Relaxed structures from a DFT study of a Si vacancy near the interface of Si2N2O on Si(001)

They can include metastable forms and reference structures, such as a clean host or a free molecule. Learned potentials proposed many of the starting structures, and made any amorphous part.

A periodic cell (H8N50O25Si160, charge -2), relaxed in r2SCAN:
243
Lattice="11.5491 0 0 0 11.5491 0 -0.0578 0.2343 28.0609" pbc="T T T"
O 7.352 7.494 0.101
N 11.329 0.222 0.165
N 3.499 3.339 0.36
Si 9.492 3.911 0.725
Si 6.535 11.483 0.683
Si 1.383 0.333 0.901
Si 5.101 3.703 0.93
Si 5.887 7.645 0.872
Si 1.36 7.783 0.913
Si 9.7 0.094 0.988
Si 10.472 7.842 0.991
Si 2.071 4.025 1.15
Si 9.614 5.895 2.042
Si 5.814 1.81 2.11
Si 5.964 9.652 2.121
Si 1.9 9.816 2.06
Si 9.524 2.048 2.248
Si 5.582 5.723 2.183
Si 9.76 9.697 2.289
Si 1.666 2.084 2.419
Si 1.911 5.992 2.364
Si 7.657 5.841 3.422
Si 3.899 9.77 3.406
Si 3.805 1.921 3.491
Si 7.629 1.973 3.595
Si 11.444 5.803 3.574
Si 7.781 9.635 3.607
Si 11.351 2.024 3.747
Si 3.821 5.949 3.685
Si 0.101 9.765 3.654
Si 7.704 3.952 4.841
Si 3.827 0.063 4.916
Si 3.832 3.898 4.853
Si 7.689 7.705 4.929
Si 11.527 7.768 4.935
Si 3.867 7.904 4.935
Si 7.669 0.045 4.973
Si 11.433 3.963 4.992
Si -0.009 0.087 5.076
Si 1.87 3.918 6.187
Si 5.795 3.963 6.173
Si 5.715 0.085 6.342
Si 9.536 3.946 6.33
Si 1.919 7.811 6.287
Si 5.777 7.832 6.313
Si 9.604 7.753 6.337
Si 1.968 0.092 6.383
Si 9.579 11.595 6.364
Si 5.736 2.111 7.622
Si 1.94 5.811 7.565
Si 5.747 5.832 7.587
Si 9.579 2.01 7.669
Si 1.945 2.103 7.656
Si 9.59 5.824 7.726
Si 1.965 9.683 7.722
Si 5.69 9.712 7.731
Si 9.574 9.687 7.738
Si 3.838 2.856 8.869
Si 3.836 5.41 8.893
Si -0.013 2.021 8.988
Si 7.649 2.025 9.009
Si 0.041 5.771 8.998
Si 7.626 5.803 9.045
Si 0.012 9.706 9.047
Si 7.623 9.736 9.082
Si 3.825 9.627 9.177
Si 3.829 7.488 10.226
Si 0.028 7.709 10.324
Si 0.033 0.133 10.384
Si 7.609 0.156 10.431
Si 0.042 3.868 10.444
Si 7.625 7.751 10.362
Si 7.61 3.869 10.463
Si 3.817 2.107 11.06
Si 9.616 7.716 11.621
Si 9.615 0.121 11.703
Si 5.615 0.336 11.739
Si 2.012 0.366 11.697
Si 1.973 7.706 11.663
Si 5.671 7.671 11.679
Si 5.65 3.682 11.842
Si 9.612 3.879 11.763
Si 1.969 3.704 11.864
Si 5.621 9.746 12.843
Si 1.981 9.81 12.821
Si 9.629 9.662 12.914
Si 5.707 5.723 13.067
Si 1.956 5.782 13.067
Si 9.579 5.846 13.05
Si 9.664 1.972 13.203
Si 1.774 1.96 13.438
Si 5.844 1.986 13.443
Si 7.615 9.564 14.101
Si 0.05 9.835 14.2
Si 3.775 9.709 14.3
Si 7.658 5.742 14.432
Si -0.03 5.955 14.357
Si 3.849 5.779 14.505
Si 7.821 1.919 14.655
Si 3.791 1.979 14.753
Si 11.447 2.026 14.811
Si -0.008 7.995 15.612
Si 7.686 11.312 15.597
Si 3.773 7.805 15.684
Si 7.577 7.756 15.655
Si 7.858 3.904 15.941
Si -0.016 4.196 15.878
Si 3.802 11.428 15.911
Si 11.427 11.445 15.945
Si 3.81 4 16.104
Si 9.547 8.199 16.863
Si 5.855 10.672 16.887
Si 5.648 8.166 17.03
Si 1.853 7.865 17.058
Si 5.905 3.674 17.221
Si 1.829 11.094 17.245
Si 9.38 11.063 17.169
Si 1.804 4.642 17.324
Si 9.747 4.436 17.363
O 9.295 0.965 18.002
N 1.694 6.308 18.027
N 1.903 9.436 17.981
N 9.113 9.545 18.065
N 6.087 2.186 18.266
H 10.091 3.36 18.322
O 5.328 7.259 18.417
O 1.495 3.514 18.509
Si 9.773 6.579 18.452
N 1.935 0.658 18.599
N 6.312 4.686 18.639
Si 6.162 0.484 18.708
N 8.263 7.134 19.099
Si 1.73 2.202 19.413
Si 5.506 5.977 19.415
Si 8.854 1.44 19.474
Si 6.64 3.253 19.505
Si 8.3 8.826 19.474
N 11.027 7.06 19.633
N 4.862 11.211 19.605
Si 3.32 0.342 19.699
Si 1.118 6.559 19.669
Si 1.659 9.453 19.678
N 7.5 0.465 19.874
H 7.936 6.641 19.923
O 6.82 9.372 19.945
N 3.372 2.048 19.969
N 8.24 2.998 19.967
N 4.109 5.14 20.001
O 0.086 9.667 20.047
N 2.11 7.911 20.343
O 10.124 1.162 20.447
N 2.526 10.628 20.602
Si 4.116 3.414 20.659
Si 10.849 8.404 20.716
Si 5.513 10.009 20.743
O 5.707 3.115 20.849
N 1.333 5.321 20.785
O 6.265 6.475 20.834
N 0.808 2.486 20.94
N 9.229 8.78 20.947
Si 2.995 5.475 21.241
N 4.727 8.592 21.44
Si 7.493 0.331 21.586
Si 10.846 2.064 21.588
Si 8.431 3.257 21.675
O 10.042 3.491 21.787
Si 1.336 3.905 21.779
Si 3.073 8.129 21.806
N 3.053 3.879 21.874
N 6.027 11.131 21.991
H 7.691 4.431 22.117
Si 5.907 7.452 22.107
O -0.023 8.186 22.185
Si 2.419 10.778 22.272
N 8.714 10.975 22.337
N 8.034 1.767 22.491
N 3.053 6.582 22.522
Si 8.684 9.29 22.479
O 3.609 11.724 22.729
N 7.17 8.47 22.754
O 1.073 11.426 22.838
N 2.582 9.259 22.984
Si 5.132 0.319 23.219
N 10.749 1.421 23.214
Si 9.133 0.714 23.408
N 5.167 2.031 23.387
H 6.045 2.531 23.412
N 0.804 4.261 23.438
N 5.38 6.387 23.471
H 6.795 8.798 23.645
Si 11.097 8.07 23.744
Si 0.81 1.085 23.889
O 7.944 6.054 23.871
N 10.528 6.495 23.94
N 9.735 9.124 23.913
N 2.199 2.122 23.961
Si 3.772 5.974 23.995
Si 3.873 2.604 24.306
N 3.494 4.313 24.443
Si 11.316 5.1 24.429
Si 6.523 5.96 24.616
Si 2.188 9.359 24.638
Si 1.888 3.674 24.67
Si 9.208 5.939 24.83
N 0.877 8.213 24.844
N 5.4 11.351 24.818
H 1.767 10.692 24.949
N 8.514 11.564 24.902
N 9.871 4.349 25.019
H 5.21 10.405 25.121
O 6.542 4.457 25.224
Si 9.203 10.034 25.276
N 3.208 6.786 25.415
O 0.562 0.717 25.451
O 3.454 9.3 25.726
O 6.436 7.1 25.784
N 0.664 5.537 25.88
Si 1.51 6.986 25.883
N 4.123 2.072 25.974
Si 5.41 0.965 26.077
N 6.856 1.946 26.143
O 8.07 9.187 26.094
O 8.919 6.686 26.246
N 9.787 1.733 26.319
N 1.629 3.243 26.336
O 10.413 10.489 26.272
Si 8.251 0.973 26.372
Si 9.756 3.427 26.448
Si 10.975 0.476 26.546
Si 6.869 3.613 26.601
Si 7.699 7.705 26.609
Si 3.548 7.955 26.653
Si 2.938 2.437 27.153
Si 0.793 4.419 27.266
N 8.364 3.878 27.361
N 1.988 7.688 27.391
O 5.443 11.645 27.461
O 5.774 4.229 27.576
H 10.006 8.266 27.645
N 10.783 3.974 27.694
O 4.721 8.051 27.724
O 2.403 1.014 27.787
N 8.137 0.275 28

A periodic cell (H8N50O25Si160, charge -2), relaxed in r2SCAN:
243
Lattice="11.5491 0 0 0 11.5491 0 -0.0578 0.2343 28.0609" pbc="T T T"
O 7.353 7.447 0.099
N 11.327 0.236 0.169
N 3.502 3.332 0.357
Si 9.494 3.903 0.726
Si 6.535 11.479 0.682
Si 1.383 0.323 0.899
Si 5.103 3.692 0.93
Si 5.891 7.608 0.874
Si 1.366 7.74 0.919
Si 9.7 0.088 0.99
Si 10.484 7.753 0.99
Si 2.074 4.012 1.149
Si 1.894 9.787 2.034
Si 5.818 1.805 2.112
Si 9.629 5.832 2.123
Si 5.962 9.625 2.092
Si 9.527 2.065 2.248
Si 5.589 5.693 2.208
Si 9.753 9.633 2.204
Si 1.672 2.074 2.419
Si 1.925 5.96 2.388
Si 3.895 9.729 3.372
Si 3.809 1.907 3.494
Si 7.641 5.783 3.49
Si 7.805 9.576 3.541
Si 7.632 1.994 3.595
Si 11.488 5.747 3.643
Si 0.068 9.709 3.589
Si 11.355 2.052 3.744
Si 3.83 5.904 3.717
Si 7.737 11.551 4.847
Si 11.467 0.051 4.948
Si 3.836 3.856 4.904
Si 7.688 7.693 4.932
Si 11.529 7.754 4.939
Si 3.867 7.879 4.931
Si 3.828 11.567 4.868
Si 7.643 3.909 4.964
Si 11.51 3.921 5.113
Si 1.864 11.587 6.205
Si 5.815 11.562 6.168
Si 5.7 3.892 6.342
Si 1.924 7.749 6.291
Si 9.604 7.741 6.338
Si 5.771 7.761 6.314
Si 9.575 11.579 6.324
Si 1.975 3.861 6.361
Si 9.546 3.929 6.367
Si 5.739 1.872 7.614
Si 1.89 9.71 7.608
Si 5.767 9.725 7.619
Si 1.947 1.874 7.655
Si 9.581 1.974 7.668
Si 2.018 5.827 7.683
Si 5.667 5.838 7.704
Si 9.59 5.826 7.74
Si 9.576 9.689 7.72
Si 3.847 1.143 8.872
Si 3.825 10.103 8.905
Si -0.011 1.978 8.986
Si 7.649 1.98 9.005
Si 0.046 5.784 9.005
Si 0.007 9.722 9.038
Si 7.62 5.815 9.05
Si 7.63 9.749 9.072
Si 3.832 5.854 9.183
Si 3.823 7.979 10.217
Si 0.026 7.735 10.321
Si 0.035 0.128 10.414
Si 0.046 3.861 10.415
Si 7.616 3.861 10.43
Si 7.623 7.774 10.359
Si 7.611 0.148 10.458
Si 3.835 1.932 11.053
Si 9.614 7.742 11.617
Si 9.617 0.121 11.728
Si 5.626 3.691 11.738
Si 9.616 3.878 11.735
Si 1.967 7.819 11.661
Si 5.665 7.787 11.669
Si 5.648 0.345 11.831
Si 1.99 0.375 11.784
Si 2 3.72 11.775
Si 9.628 9.67 12.937
Si 1.946 9.84 12.9
Si 5.649 9.777 12.926
Si 1.98 5.812 12.989
Si 5.669 5.752 12.977
Si 9.579 5.854 13.022
Si 9.666 1.993 13.202
Si 1.777 2.039 13.435
Si 5.845 2.067 13.439
Si 7.638 9.594 14.153
Si 0.024 9.862 14.245
Si -0.011 5.981 14.308
Si 3.77 9.729 14.335
Si 7.629 5.77 14.374
Si 3.845 5.799 14.467
Si 7.82 1.959 14.651
Si 3.792 2.012 14.751
Si 11.449 2.06 14.81
Si -0.011 7.997 15.613
Si 7.687 11.361 15.617
Si 3.77 7.809 15.684
Si 7.575 7.759 15.656
Si 7.845 3.95 15.915
Si -0.011 4.236 15.855
Si 3.801 11.462 15.925
Si 11.421 11.482 15.963
Si 3.812 4.032 16.094
Si 9.544 8.207 16.867
Si 5.853 10.691 16.891
Si 5.646 8.176 17.029
Si 1.85 7.875 17.058
Si 5.907 3.695 17.217
Si 9.379 11.089 17.182
Si 9.741 4.474 17.331
Si 1.802 4.659 17.319
Si 1.826 11.111 17.251
O 9.303 0.988 18.019
N 1.691 6.32 18.03
N 1.902 9.448 17.981
N 9.107 9.561 18.063
N 6.093 2.204 18.261
H 10.067 3.377 18.271
O 5.327 7.272 18.418
O 1.493 3.52 18.495
Si 9.77 6.595 18.456
N 1.925 0.664 18.612
N 6.318 4.702 18.637
Si 6.159 0.501 18.713
N 8.261 7.148 19.103
Si 1.726 2.214 19.41
Si 5.507 5.989 19.413
Si 8.852 1.456 19.487
Si 6.645 3.269 19.502
Si 8.298 8.84 19.476
N 11.024 7.071 19.639
N 4.859 11.226 19.61
Si 3.316 0.352 19.706
Si 1.114 6.57 19.67
Si 1.657 9.464 19.679
N 7.497 0.481 19.881
H 7.935 6.657 19.929
O 6.818 9.386 19.945
N 3.371 2.061 19.964
N 8.244 3.015 19.974
N 4.11 5.149 19.995
O 0.084 9.678 20.046
N 2.106 7.921 20.344
O 10.119 1.17 20.461
N 2.525 10.634 20.609
Si 4.118 3.424 20.654
Si 10.848 8.417 20.719
Si 5.51 10.02 20.743
O 5.709 3.126 20.845
N 1.333 5.326 20.78
O 6.265 6.485 20.832
N 0.805 2.496 20.937
N 9.227 8.793 20.949
Si 2.994 5.483 21.234
N 4.724 8.6 21.438
Si 7.492 0.34 21.592
Si 10.847 2.074 21.596
Si 8.429 3.265 21.684
O 10.04 3.5 21.798
Si 1.338 3.912 21.776
Si 3.072 8.136 21.807
N 3.055 3.888 21.87
N 6.026 11.136 21.994
H 7.686 4.436 22.126
Si 5.905 7.46 22.104
O -0.025 8.204 22.19
Si 2.418 10.78 22.28
N 8.711 10.981 22.344
N 8.033 1.774 22.498
N 3.05 6.587 22.516
Si 8.681 9.297 22.485
O 3.607 11.729 22.734
N 7.166 8.477 22.756
O 1.071 11.424 22.847
N 2.589 9.262 22.994
Si 5.13 0.324 23.221
N 10.749 1.426 23.22
Si 9.133 0.719 23.415
N 5.165 2.036 23.386
H 6.042 2.537 23.412
N 0.805 4.263 23.432
N 5.376 6.388 23.461
H 6.787 8.808 23.644
Si 11.095 8.076 23.747
Si 0.808 1.087 23.893
O 7.94 6.051 23.851
N 10.528 6.497 23.931
N 9.729 9.126 23.922
N 2.195 2.126 23.96
Si 3.77 5.975 23.985
Si 3.869 2.606 24.303
N 3.492 4.315 24.44
Si 11.313 5.1 24.42
Si 6.521 5.968 24.606
Si 2.192 9.358 24.65
Si 1.885 3.681 24.671
Si 9.202 5.936 24.809
N 5.402 11.355 24.818
N 0.874 8.216 24.85
N 8.515 11.566 24.911
N 9.868 4.349 25.007
H 1.778 10.694 24.958
H 5.216 10.409 25.124
O 6.542 4.471 25.227
Si 9.204 10.036 25.289
N 3.204 6.786 25.402
O 0.562 0.716 25.455
O 3.45 9.293 25.749
O 6.434 7.122 25.76
N 0.669 5.527 25.867
Si 1.509 6.979 25.876
N 4.121 2.074 25.97
Si 5.412 0.972 26.075
N 6.856 1.956 26.141
O 8.082 9.188 26.123
O 8.906 6.675 26.225
N 9.787 1.742 26.319
N 1.63 3.24 26.337
O 10.415 10.492 26.284
Si 8.251 0.983 26.375
Si 9.755 3.437 26.444
Si 10.974 0.483 26.55
Si 6.869 3.623 26.602
Si 7.698 7.698 26.605
Si 3.548 7.933 26.656
Si 2.938 2.432 27.151
Si 0.795 4.419 27.264
N 8.364 3.887 27.36
N 1.989 7.652 27.395
O 5.444 11.654 27.46
O 5.774 4.235 27.579
H 10.043 8.076 27.628
N 10.781 3.99 27.688
O 4.72 7.996 27.728
O 2.403 1.009 27.787
N 8.137 0.29 28.003

A periodic cell (H8N50O25Si160, charge +2), relaxed in HSE06:
243
Lattice="11.5491 0 0 0 11.5491 0 -0.0578 0.2343 28.0609" pbc="T T T"
O 7.347 7.478 0.097
N 11.329 0.218 0.168
N 3.508 3.312 0.375
Si 9.508 3.907 0.722
Si 6.555 11.487 0.663
Si 1.38 0.325 0.884
Si 5.102 3.684 0.934
Si 5.888 7.622 0.853
Si 1.369 7.75 0.907
Si 9.71 0.095 0.974
Si 10.482 7.792 1.042
Si 2.083 4.012 1.133
Si 1.898 9.798 2.034
Si 5.826 1.797 2.112
Si 9.638 5.841 2.122
Si 5.97 9.64 2.086
Si 5.591 5.7 2.19
Si 9.544 2.056 2.255
Si 9.77 9.685 2.275
Si 1.678 2.078 2.405
Si 1.932 5.966 2.366
Si 3.904 9.741 3.361
Si 3.815 1.901 3.47
Si 7.641 5.802 3.461
Si 7.636 1.981 3.591
Si 11.504 5.751 3.626
Si 7.785 9.603 3.567
Si 0.116 9.741 3.632
Si 3.833 5.92 3.691
Si 11.378 2.032 3.751
Si 3.834 3.861 4.852
Si 7.689 3.912 4.911
Si 7.687 7.694 4.917
Si 11.537 7.753 4.919
Si 3.867 7.89 4.909
Si 3.83 11.58 4.862
Si 7.726 11.58 4.904
Si 11.535 0.082 5.032
Si 11.513 3.911 5.088
Si 5.75 11.558 6.233
Si 1.992 3.858 6.325
Si 5.718 3.949 6.25
Si 9.558 3.933 6.349
Si 9.608 7.743 6.296
Si 1.928 7.77 6.262
Si 5.766 7.793 6.291
Si 1.971 11.598 6.32
Si 9.593 11.581 6.341
Si 5.928 1.978 7.489
Si 9.603 1.987 7.649
Si 1.927 5.821 7.61
Si 5.748 5.844 7.644
Si 1.983 1.946 7.715
Si 9.591 5.841 7.692
Si 1.886 9.672 7.652
Si 5.77 9.704 7.668
Si 9.579 9.663 7.686
Si 0.012 1.992 9.029
Si 0.008 5.801 8.986
Si 3.817 5.822 8.985
Si 7.656 5.839 9.029
Si 3.819 9.744 8.988
Si 11.525 9.685 9.022
Si 7.669 2 9.054
Si 7.662 9.716 9.053
Si 3.781 0.165 10.335
Si -0.004 7.721 10.321
Si 3.819 7.776 10.349
Si 7.657 0.102 10.412
Si 7.667 3.918 10.413
Si 11.523 3.906 10.399
Si 7.646 7.767 10.36
Si 11.502 11.63 10.37
Si 3.787 4.054 10.546
Si 9.61 7.731 11.638
Si 9.599 0.11 11.743
Si 1.878 0.211 11.713
Si 5.7 0.191 11.73
Si 5.72 7.741 11.698
Si 1.905 7.772 11.689
Si 1.839 3.888 11.847
Si 5.75 3.854 11.798
Si 9.604 3.892 11.777
Si 9.618 9.657 12.946
Si 1.912 9.76 12.939
Si 5.659 9.708 12.954
Si 5.718 5.838 13.106
Si 1.922 5.899 13.124
Si 9.564 5.865 13.056
Si 9.646 1.984 13.188
Si 1.875 1.999 13.293
Si 5.704 2.01 13.278
Si 7.649 9.575 14.18
Si 3.763 9.716 14.336
Si -0.006 9.849 14.271
Si 11.477 5.999 14.392
Si 7.726 1.948 14.536
Si 3.842 5.805 14.517
Si 7.664 5.781 14.457
Si 3.776 1.991 14.729
Si 11.497 2.047 14.709
Si 7.644 11.375 15.593
Si 3.763 7.818 15.715
Si 7.568 7.773 15.704
Si -0.025 8.013 15.657
Si 7.801 3.905 15.901
Si -0.007 4.201 15.852
Si 3.787 11.441 15.92
Si 11.431 11.499 15.949
Si 3.799 4.01 16.095
Si 9.537 8.241 16.892
Si 5.837 10.694 16.904
Si 1.841 7.872 17.09
Si 5.639 8.181 17.06
Si 5.889 3.667 17.24
Si 9.355 11.129 17.166
Si 9.718 4.442 17.306
Si 1.79 4.652 17.336
Si 1.819 11.104 17.274
O 9.279 1.009 18
N 1.68 6.311 18.022
N 1.896 9.446 17.981
N 9.095 9.598 18.03
N 6.085 2.196 18.258
H 10.037 3.364 18.259
O 5.318 7.251 18.405
O 1.49 3.497 18.474
Si 9.767 6.6 18.454
N 1.932 0.659 18.608
N 6.304 4.689 18.622
Si 6.152 0.502 18.737
N 8.255 7.172 19.064
Si 1.727 2.209 19.424
Si 5.494 5.974 19.421
Si 8.848 1.46 19.489
Si 6.642 3.261 19.51
Si 8.296 8.861 19.471
N 11.017 7.05 19.626
N 4.856 11.215 19.601
Si 3.315 0.344 19.717
Si 1.112 6.559 19.686
Si 1.655 9.454 19.693
N 7.495 0.483 19.873
H 7.891 6.687 19.878
O 6.812 9.398 19.909
N 3.37 2.053 19.958
N 8.245 3.019 19.961
N 4.102 5.131 19.988
O 0.078 9.652 20.027
N 2.105 7.908 20.336
O 10.125 1.17 20.436
N 2.525 10.625 20.609
Si 4.115 3.414 20.659
Si 10.842 8.402 20.716
Si 5.515 10.014 20.75
O 5.706 3.12 20.84
N 1.338 5.311 20.777
O 6.265 6.478 20.816
N 0.806 2.491 20.931
N 9.224 8.797 20.929
Si 2.996 5.473 21.238
N 4.73 8.591 21.426
Si 7.495 0.337 21.592
Si 10.845 2.064 21.587
Si 8.438 3.263 21.68
O 10.047 3.491 21.779
Si 1.338 3.899 21.787
Si 3.08 8.131 21.804
N 3.055 3.879 21.872
N 6.027 11.138 21.986
H 7.695 4.434 22.123
Si 5.906 7.448 22.102
O -0.041 8.177 22.18
Si 2.424 10.774 22.286
N 8.712 10.976 22.338
N 8.046 1.767 22.481
N 3.066 6.581 22.508
Si 8.682 9.293 22.477
N 7.165 8.478 22.731
O 3.617 11.719 22.732
O 1.081 11.429 22.84
N 2.587 9.251 22.986
Si 5.135 0.322 23.224
N 10.755 1.419 23.207
Si 9.144 0.715 23.402
N 5.17 2.032 23.391
H 6.044 2.536 23.407
N 0.801 4.257 23.434
N 5.383 6.388 23.466
H 6.771 8.834 23.601
Si 11.091 8.068 23.744
Si 0.815 1.087 23.886
O 7.946 6.058 23.872
N 9.73 9.124 23.91
N 2.198 2.131 23.961
Si 3.776 5.973 23.986
N 10.527 6.494 23.952
Si 3.87 2.607 24.299
N 3.493 4.316 24.438
Si 11.311 5.094 24.422
Si 6.527 5.978 24.618
Si 2.186 9.35 24.642
Si 1.889 3.685 24.67
Si 9.205 5.941 24.835
N 0.872 8.207 24.842
N 5.414 11.355 24.821
H 1.761 10.685 24.94
N 8.535 11.575 24.906
N 9.871 4.353 25.03
H 5.203 10.417 25.132
O 6.553 4.49 25.259
Si 9.21 10.037 25.276
O 0.565 0.713 25.447
N 3.203 6.789 25.403
O 3.439 9.297 25.748
O 6.433 7.134 25.769
N 0.685 5.514 25.865
Si 1.508 6.976 25.864
N 4.131 2.077 25.97
Si 5.425 0.981 26.064
O 8.092 9.197 26.118
N 6.872 1.959 26.151
O 8.909 6.686 26.25
N 9.799 1.74 26.339
N 1.641 3.234 26.34
O 10.413 10.489 26.284
Si 8.265 0.984 26.366
Si 10.977 0.473 26.535
Si 9.768 3.434 26.455
Si 6.885 3.625 26.611
Si 7.699 7.713 26.598
Si 3.54 7.941 26.648
Si 2.945 2.425 27.142
Si 0.804 4.413 27.25
N 8.381 3.878 27.385
N 1.978 7.657 27.393
O 5.457 11.673 27.463
O 5.802 4.219 27.612
N 10.797 3.985 27.706
O 4.693 8.004 27.747
H 9.996 8.148 27.699
O 2.409 1.009 27.797
N 8.151 0.289 28.011

A periodic cell (H8N50O25Si160, charge +1, net moment 1 μB), relaxed in HSE06:
243
Lattice="11.5491 0 0 0 11.5491 0 -0.0578 0.2343 28.0609" pbc="T T T"
O 7.348 7.483 0.097
N 11.338 0.219 0.167
N 3.516 3.315 0.375
Si 9.519 3.907 0.732
Si 6.559 11.491 0.672
Si 1.39 0.324 0.89
Si 5.11 3.686 0.942
Si 5.89 7.627 0.859
Si 1.378 7.75 0.914
Si 9.719 0.096 0.981
Si 10.497 7.794 1.038
Si 2.091 4.01 1.142
Si 1.909 9.798 2.042
Si 5.834 1.801 2.123
Si 9.648 5.849 2.121
Si 5.978 9.643 2.093
Si 5.598 5.705 2.195
Si 9.552 2.055 2.261
Si 9.786 9.682 2.274
Si 1.688 2.075 2.413
Si 1.941 5.966 2.373
Si 3.911 9.749 3.375
Si 3.822 1.903 3.486
Si 7.653 5.798 3.463
Si 7.648 1.979 3.599
Si 11.51 5.756 3.63
Si 7.804 9.6 3.564
Si 0.128 9.752 3.643
Si 3.841 5.917 3.701
Si 11.387 2.035 3.758
Si 3.854 3.863 4.871
Si 7.684 3.916 4.914
Si 7.689 7.692 4.918
Si -0.007 7.76 4.925
Si 3.874 7.891 4.915
Si 3.854 11.584 4.885
Si 7.739 11.565 4.897
Si 0.007 0.092 5.053
Si 11.513 3.917 5.093
Si 5.792 11.573 6.232
Si 1.993 3.874 6.326
Si 5.741 3.903 6.271
Si 9.608 7.743 6.3
Si 1.932 7.784 6.268
Si 5.769 7.78 6.302
Si 9.603 11.587 6.343
Si 1.996 0.083 6.351
Si 9.557 3.93 6.35
Si 5.808 1.944 7.572
Si 1.931 5.834 7.614
Si 5.733 5.817 7.64
Si 9.594 1.989 7.662
Si 9.583 5.838 7.695
Si 1.894 9.689 7.658
Si 5.775 9.709 7.656
Si 9.579 9.668 7.687
Si 1.992 1.995 7.759
Si 0.004 2.006 9.029
Si 7.654 1.997 9.022
Si 0.003 5.8 8.985
Si 3.81 5.782 8.998
Si 7.643 5.827 9.028
Si 3.83 9.747 8.99
Si 11.526 9.689 9.024
Si 7.659 9.714 9.053
Si 3.796 0.176 10.343
Si -0.007 7.723 10.32
Si 3.816 7.754 10.331
Si 7.66 0.113 10.401
Si 11.504 0.09 10.367
Si 3.718 3.873 10.422
Si 7.634 3.897 10.406
Si 11.508 3.91 10.411
Si 7.639 7.761 10.354
Si 9.603 7.73 11.634
Si 9.598 0.111 11.737
Si 1.883 0.219 11.708
Si 5.711 0.187 11.733
Si 5.684 3.845 11.748
Si 5.71 7.731 11.693
Si 1.906 7.771 11.684
Si 1.841 3.907 11.839
Si 9.576 3.895 11.768
Si 5.657 9.699 12.948
Si 9.615 9.658 12.942
Si 1.911 9.762 12.93
Si 5.702 5.81 13.08
Si 1.905 5.898 13.122
Si 9.552 5.865 13.055
Si 9.639 1.988 13.182
Si 1.864 2.013 13.283
Si 5.697 2.022 13.261
Si 7.644 9.575 14.177
Si 3.76 9.717 14.33
Si -0.007 9.848 14.264
Si 7.641 5.782 14.442
Si 11.468 6.004 14.389
Si 7.715 1.953 14.527
Si 3.833 5.807 14.505
Si 3.77 1.993 14.715
Si 11.491 2.048 14.703
Si 7.638 11.379 15.588
Si 3.76 7.817 15.709
Si 7.565 7.77 15.698
Si -0.033 8.016 15.657
Si -0.013 4.203 15.848
Si 7.796 3.91 15.892
Si 3.782 11.446 15.912
Si 11.427 11.499 15.943
Si 3.795 4.012 16.085
Si 9.531 8.242 16.887
Si 5.833 10.696 16.898
Si 1.838 7.874 17.083
Si 5.635 8.183 17.052
Si 5.886 3.67 17.232
Si 9.351 11.129 17.159
Si 9.713 4.445 17.301
Si 1.786 4.651 17.327
Si 1.817 11.106 17.267
O 9.278 1.009 17.999
N 1.679 6.311 18.02
N 1.896 9.448 17.979
N 9.088 9.6 18.031
N 6.082 2.197 18.257
H 10.024 3.37 18.261
Si 9.764 6.602 18.448
O 5.317 7.255 18.405
O 1.489 3.5 18.475
N 1.931 0.66 18.607
N 6.301 4.691 18.62
Si 6.151 0.502 18.731
N 8.256 7.173 19.071
Si 1.726 2.211 19.42
Si 5.493 5.977 19.416
Si 8.845 1.462 19.485
Si 6.639 3.263 19.506
Si 8.296 8.863 19.468
N 11.017 7.052 19.624
N 4.856 11.218 19.603
Si 3.314 0.346 19.713
Si 1.111 6.56 19.68
Si 1.656 9.455 19.689
N 7.493 0.484 19.873
H 7.899 6.689 19.889
O 6.812 9.399 19.916
N 3.368 2.055 19.959
N 8.241 3.02 19.961
N 4.101 5.134 19.987
O 0.081 9.654 20.031
N 2.106 7.909 20.335
O 10.122 1.174 20.437
N 2.527 10.626 20.608
Si 4.114 3.417 20.656
Si 10.842 8.401 20.713
Si 5.515 10.018 20.749
O 5.704 3.123 20.838
N 1.337 5.315 20.778
O 6.261 6.479 20.816
N 0.805 2.494 20.93
N 9.226 8.801 20.928
Si 2.995 5.476 21.236
N 4.73 8.595 21.429
Si 7.495 0.339 21.591
Si 10.844 2.068 21.586
Si 8.434 3.264 21.678
O 10.044 3.494 21.779
Si 1.338 3.902 21.786
Si 3.08 8.133 21.801
N 3.054 3.882 21.87
N 6.028 11.14 21.988
H 7.693 4.435 22.123
Si 5.906 7.451 22.1
O -0.042 8.174 22.179
Si 2.424 10.776 22.284
N 8.711 10.979 22.339
N 8.044 1.769 22.482
N 3.07 6.583 22.507
Si 8.684 9.295 22.475
N 7.17 8.474 22.731
O 3.617 11.717 22.736
O 1.083 11.435 22.837
N 2.583 9.252 22.984
Si 5.137 0.324 23.226
N 10.756 1.422 23.206
Si 9.143 0.718 23.403
N 5.169 2.034 23.389
H 6.043 2.538 23.406
N 0.802 4.259 23.435
N 5.387 6.39 23.466
H 6.787 8.81 23.615
Si 11.092 8.068 23.744
Si 0.816 1.091 23.885
O 7.949 6.056 23.873
N 9.733 9.127 23.908
N 2.199 2.135 23.961
Si 3.779 5.976 23.985
N 10.529 6.495 23.956
Si 3.871 2.608 24.301
N 3.495 4.319 24.438
Si 11.314 5.096 24.426
Si 6.53 5.981 24.62
Si 2.186 9.35 24.641
Si 1.891 3.689 24.674
Si 9.206 5.94 24.838
N 0.874 8.206 24.842
N 5.419 11.36 24.823
H 1.759 10.684 24.938
N 8.537 11.579 24.907
N 9.875 4.355 25.033
H 5.216 10.421 25.136
O 6.557 4.494 25.265
Si 9.214 10.042 25.276
O 0.568 0.715 25.446
N 3.208 6.793 25.401
O 3.44 9.3 25.745
O 6.438 7.141 25.765
N 0.695 5.511 25.864
Si 1.514 6.976 25.867
N 4.135 2.08 25.97
Si 5.432 0.986 26.068
O 8.096 9.199 26.115
N 6.878 1.964 26.151
N 9.806 1.742 26.338
N 1.647 3.234 26.342
O 8.91 6.687 26.25
O 10.419 10.492 26.28
Si 8.271 0.986 26.372
Si 10.984 0.476 26.539
Si 9.773 3.435 26.46
Si 6.892 3.628 26.618
Si 7.702 7.717 26.601
Si 3.544 7.944 26.649
Si 2.952 2.427 27.148
Si 0.813 4.412 27.257
N 8.387 3.879 27.39
N 1.984 7.658 27.393
O 5.465 11.676 27.464
O 5.806 4.22 27.615
N 10.804 3.987 27.706
O 4.701 8.011 27.742
H 10.014 8.156 27.694
O 2.416 1.01 27.797
N 8.157 0.292 28.012
